{"compound": "Sc3HfN4", "space_group": "Cmmm", "method": "BEEF-vdW", "density of states within about 0.4 eV of the Fermi level [states/eV per atom]": 0.166}
{"compound": "Rh5PtAl6", "space_group": "Cmmm", "system": "neutral v(Rh) (site 3 of 3), 36-site supercell", "method": "vdW-DF", "density of states within about 0.4 eV of the Fermi level [states/eV per atom]": 0.319}
{"compound": "CaV3O8", "space_group": "C2/m", "method": "GGA-PBEsol", "density of states within about 0.4 eV of the Fermi level [states/eV per atom]": 0.314, "spin polarisation near the Fermi level [%]": 83.52, "shear modulus (Hill average) [GPa]": 38.94, "Young's modulus (Hill average) [GPa]": 98.58, "largest spin moment on one atom [μB]": 0.709, "Poisson's ratio (Hill average)": 0.266}
{"compound": "SrLa2Ag2Al7", "space_group": "C2/m", "system": "neutral La-on-Ag antisite, 36-atom cell", "method": "r²SCAN", "density of states within about 0.4 eV of the Fermi level [states/eV per atom]": 0.418}